| Compound | Symmetry | Functional | Formation energy in the random phase approximation [eV/atom] | E_coh (RPA) [eV/atom] |
|---|---|---|---|---|
| Be1 C1 N2 | Pna2_1 | the RPA on formation and cohesion (on r2SCAN's orbitals) | -0.45 | 5.41 |
| BeB12N2 | R-3m | the RPA on formation and cohesion (on r2SCAN's orbitals) | -0.47 | 5.79 |